Compound  Symmetry  Functional  Hole effective mass mh* harmonically averaged over directions [m_0]
orthorhombic C8H6Br2N2  #29  DFT-LDA  1.669
monoclinic Au3PTe2S2  #7  MS-B86bl  0.756